Computed values

ErAlF6 (space group Imma) by PBE (remark: 4f moments left out) → net spin moment 0.00 μ_B/atom
Mn₂BS₄ (space group Fd3̄m) by PBE → V/N 14.0 Å³/atom